crystal, system, theory, remark, formation energy [eV/atom]
2H-vanadium disulfide, "free-standing 2D crystal, layer count 1", rev-vdW-DF2, doubtful: it includes the strain energy of another functional's geometry, -1.0